Computed values

r2SCAN meta-GGA gives BaCuH₃ (Cmc2₁) an average partial charge on barium by Bader partitioning of 1.43 e, an average partial charge on copper by Bader partitioning of 0.16 e and an average partial charge on hydrogen by Bader partitioning of -0.53 e. r2SCAN+rVV10 predicts that Tl₅InI₆ (C2/m) has an average partial charge on thallium by Bader partitioning of 0.59 e, an average partial charge on indium by Bader partitioning of 0.64 e and an average partial charge on iodine by Bader partitioning of -0.59 e. r2SCAN+rVV10 gives TlAg2InCl6 (R3) an average partial charge on thallium by Bader partitioning of 0.77 e, an average partial charge on silver by Bader partitioning of 0.63 e, an average partial charge on indium by Bader partitioning of 1.74 e and an average partial charge on chlorine by Bader partitioning of -0.63 e. r2SCAN meta-GGA gives Zr₃Ru₃Ge₂Si (P-62m) an average partial charge on zirconium by Bader partitioning of 1.64 e, an average partial charge on ruthenium by Bader partitioning of -0.90 e, an average partial charge on germanium by Bader partitioning of -1.18 e and an average partial charge on silicon by Bader partitioning of 0.12 e. r2SCAN meta-GGA predicts that MgTa5C6 (C2/m) has an average partial charge on magnesium by Bader partitioning of 1.71 e, an average partial charge on tantalum by Bader partitioning of 2.06 e and an average partial charge on carbon by Bader partitioning of -2.00 e. r2SCAN meta-GGA gives Y₆Ir₅Pd (Immm) an average partial charge on yttrium by Bader partitioning of 1.69 e, an average partial charge on iridium by Bader partitioning of -1.78 e and an average partial charge on palladium by Bader partitioning of -1.20 e. r2SCAN meta-GGA gives PaP2 (P4/nmm) an average partial charge on protactinium by Bader partitioning of 1.92 e and an average partial charge on phosphorus by Bader partitioning of -0.96 e. r2SCAN meta-GGA gives LiBaScS3 (Cmcm) an average partial charge on lithium by Bader partitioning of 0.86 e, an average partial charge on barium by Bader partitioning of 1.50 e, an average partial charge on scandium by Bader partitioning of 1.89 e and an average partial charge on sulfur by Bader partitioning of -1.42 e. r2SCAN meta-GGA gives LaMg₂Pd (Cmcm) an average partial charge on lanthanum by Bader partitioning of 1.16 e, an average partial charge on magnesium by Bader partitioning of 0.93 e and an average partial charge on palladium by Bader partitioning of -3.03 e. r2SCAN+rVV10 predicts that MnTiTe4 (P2/m) has an average partial charge on manganese by Bader partitioning of 0.86 e, an average partial charge on titanium by Bader partitioning of 1.50 e and an average partial charge on tellurium by Bader partitioning of -0.59 e. r2SCAN+U gives BaPu(PO₄)₂ (C2/m) an average partial charge on barium by Bader partitioning of 1.72 e, an average partial charge on plutonium by Bader partitioning of 2.67 e, an average partial charge on phosphorus by Bader partitioning of 3.87 e and an average partial charge on oxygen by Bader partitioning of -1.52 e. r2SCAN meta-GGA predicts that AgRhF₅ (C2/c) has an average partial charge on silver by Bader partitioning of 1.00 e, an average partial charge on rhodium by Bader partitioning of 1.96 e and an average partial charge on fluorine by Bader partitioning of -0.59 e. r2SCAN+rVV10 gives tetragonal LaBiOS₂ an average partial charge on lanthanum by Bader partitioning of 2.08 e, an average partial charge on bismuth by Bader partitioning of 1.33 e, an average partial charge on oxygen by Bader partitioning of -1.33 e and an average partial charge on sulfur by Bader partitioning of -1.04 e. r2SCAN meta-GGA gives Ca₈InSn₂ (C2/m) an average partial charge on calcium by Bader partitioning of 1.14 e, an average partial charge on indium by Bader partitioning of -3.47 e and an average partial charge on tin by Bader partitioning of -2.83 e. r2SCAN meta-GGA predicts that SrPdAgGe2 (I-4m2) has an average partial charge on strontium by Bader partitioning of 1.41 e, an average partial charge on palladium by Bader partitioning of -0.57 e, an average partial charge on silver by Bader partitioning of -0.27 e and an average partial charge on germanium by Bader partitioning of -0.28 e. r2SCAN+rVV10 gives Rb₂YAcSe₄ (P2/m) an average partial charge on rubidium by Bader partitioning of 0.79 e, an average partial charge on yttrium by Bader partitioning of 1.99 e, an average partial charge on actinium by Bader partitioning of 1.99 e and an average partial charge on selenium by Bader partitioning of -1.39 e. r2SCAN+rVV10 predicts that Ba₄AsPO (Cmcm) has an average partial charge on barium by Bader partitioning of 1.34 e, an average partial charge on arsenic by Bader partitioning of -1.92 e, an average partial charge on phosphorus by Bader partitioning of -1.95 e and an average partial charge on oxygen by Bader partitioning of -1.48 e. r2SCAN meta-GGA gives Mo₆ZnSi (Pm-3) an average partial charge on molybdenum by Bader partitioning of 0.15 e, an average partial charge on zinc by Bader partitioning of -0.23 e and an average partial charge on silicon by Bader partitioning of -0.67 e. r2SCAN meta-GGA gives Pd6Cu5In (Cmmm) an average partial charge on palladium by Bader partitioning of -0.32 e, an average partial charge on copper by Bader partitioning of 0.23 e and an average partial charge on indium by Bader partitioning of 0.81 e. r2SCAN+rVV10 gives ordered GeI₀.₅Br₁.₅ (C2/m) an average partial charge on germanium by Bader partitioning of 0.93 e, an average partial charge on iodine by Bader partitioning of -0.35 e and an average partial charge on bromine by Bader partitioning of -0.51 e. r2SCAN meta-GGA predicts that Mg₂In₃Sn (Fmmm) has an average partial charge on magnesium by Bader partitioning of 1.45 e, an average partial charge on indium by Bader partitioning of -0.60 e and an average partial charge on tin by Bader partitioning of -1.10 e. r2SCAN meta-GGA predicts that Au₂SiBi (R-3m) has an average partial charge on gold by Bader partitioning of -0.71 e, an average partial charge on silicon by Bader partitioning of 0.75 e and an average partial charge on bismuth by Bader partitioning of 0.67 e. r2SCAN meta-GGA gives Zr₃Cu₃Al₂ (P-62m) an average partial charge on zirconium by Bader partitioning of 1.31 e, an average partial charge on copper by Bader partitioning of -1.57 e and an average partial charge on aluminum by Bader partitioning of 0.40 e. r2SCAN meta-GGA gives SrPt₄Sn (F-43m) an average partial charge on strontium by Bader partitioning of 1.38 e, an average partial charge on platinum by Bader partitioning of -0.53 e and an average partial charge on tin by Bader partitioning of 0.73 e.